DFT-r2SCAN predicts that GdBO3 in C2/c has a ΔHf of -3.31 eV/atom. r2SCAN+rVV10 predicts that strontium disulfide (SrS₂) in I4/mcm has a volume of 23.6 Å³ per atom.